BaCaRe2H18 (space group P-3m1), +3.6% uniaxial strain along [0001], other dimensions held
functional: DFT (PBE)
average nearest-neighbor distance: 1.789 Å
minimum first-shell coordination distance d_min of H: 1.675 Å
longest H–neighbour distance in the first coordination sphere: 2.118 Å

Sn3ZnO4 (space group Pmm2), -2.25% biaxial strain in the (001) plane, other dimensions held
functional: PBE+D3(BJ)
average nearest-neighbor distance: 2.108 Å
minimum first-shell coordination distance d_min of O: 1.980 Å
longest O–neighbour distance in the first coordination sphere: 2.226 Å

NaAgSn (space group P63/mmc), on the lattice of NaCuSn
functional: DFT (PBE)
average nearest-neighbor distance: 2.869 Å
⟨d_NN⟩ (Ag site, 3-fold coordination): 2.729 Å

CsInCl2 (space group Cmcm), +1.5% shear strain between [100] and [001]
functional: DFT (PBE)
average nearest-neighbor distance: 3.171 Å
minimum first-shell coordination distance d_min of Cl: 3.008 Å
longest Cl–neighbour distance in the first coordination sphere: 3.565 Å